crystal; symmetry; method; result
Rb₂GeCl₄F₂; C2/m, No. 12; r2SCAN+rVV10; "electron mass (along b) 0.57 m_e; electron mass (along c) 0.65 m_e; electron mass (normal to the bc plane) 1.4 m_e"
C₂HK₅N₄; P4/ncc, No. 130; r2SCAN+rVV10; "electron mass (in the ab plane) 3.3 m_e; electron mass (along c) 1.5 m_e"
Li₄ZnSe₃; Cc, No. 9; r²SCAN; "electron mass (at 3° from c) 0.21 m_e; electron mass (along b) 0.41 m_e; electron mass (at 3° from the normal to the bc plane) 0.54 m_e"
BaV₂O₆; P3̄1m, No. 162; r²SCAN; electron mass (in the ab plane) 1.1 m_e
MgZnTe2; P-4m2; r2SCAN+rVV10; "electron mass (in the ab plane) 0.16 m_e; electron mass (along c) 0.20 m_e"
C₁₁H₁₁NO₄S; P1̄, No. 2; r2SCAN+rVV10; "electron mass (at 10° from [10−1]) 2.6 m_e; electron mass (at 18° from [110]) 20 m_e; electron mass (at 21° from [1−10]) 36 m_e"
CsCaBi; P4/nmm; r2SCAN+rVV10; "electron mass (in the ab plane) 0.19 m_e; electron mass (along c) 0.22 m_e"
Mg₂CdZnS₄; I4̄2m, No. 121; r²SCAN; "electron mass (in the ab plane) 0.24 m_e; electron mass (along c) 0.26 m_e"